Calculated properties

diamond cubic Si, Tc_{Si} center, net spin 1 μB at charge 0 and 0 μB at charge -1
functional: HSE
mass-weighted displacement ΔQ between the charge states (0/-1): 0.64 amu^½ Å
largest displacement of an atom between the charge states (0/-1): 0.04 Å

fluorinated w-ZnO(10-10), 11.9 F nm⁻², surface Zn atom (bonded to O and 2 F, and to N of the adsorbate; 0.2 Å below the adsorbate-free surface's top heavy atom) beside intact adsorbed SiMe2(NMe2)2, coverage 0.75 per nm²
functional: HSE06 ΔSCF on r²SCAN+rVV10 geometries
remark: its lab check passed, but had no case like this; the surface is metastable, as it has a lower form; a bond of the surface opens
core-level Zn 2p3/2 binding-energy shift (relative to the substrate's own line): -0.07 eV